1. H-passivated Si(111), reaction SiHCl(g) + H* → SiH2Cl* (insertion in a surface bond) at a surface Si atom, 1.15 nm² cell: transition-state theory on rev-vdW-DF2//r²SCAN+rVV10 (remark: not checked against measurements) log10 of the barrier-crossing rate in s⁻¹ per vacant site from the gas phase at 800 °C and 1 Torr 4.4, log10 of the barrier-crossing rate in s⁻¹ per vacant site from the gas phase at 1000 °C and 1 Torr 4.0
2. amorphous SiO₂ with a surface OH density of 4.1 nm⁻², etch step (*O)2SiF2 + H2S(g) → (*O)SiF2(SH) + *OH (H2S breaking the Si-O back bond; once the site has reacted with 1 HF), at the Si that starts bonded to F at 1.57, F at 1.58, O at 1.60 and O at 1.61 Å, whose 1.61 Å bond breaks, 1.45 nm² cell: transition-state theory on HSE06-D3(BJ)//r²SCAN+rVV10 (remark: r2SCAN+rVV10 missed its lab check on barriers; one patch of a glass that a learned potential made; one site of one small amorphous model; the surface is metastable, as it has a lower form) log₁₀ of the barrier-crossing rate (s⁻¹ per free site) from the gas phase at 25 °C and 1 Torr -20.4, log₁₀ of the barrier-crossing rate (s⁻¹ per free site) from the gas phase at 250 °C and 1 Torr -10.8, log₁₀ of the barrier-crossing rate (s⁻¹ per free site) from the gas phase at 600 °C and 1 Torr -5.6, common logarithm of the rate coefficient in s⁻¹ for crossing the barrier from the adsorbed state at 25 °C -17.0, common logarithm of the rate coefficient in s⁻¹ for crossing the barrier from the adsorbed state at 250 °C -4.9, common logarithm of the rate coefficient in s⁻¹ for crossing the barrier from the adsorbed state at 600 °C 1.6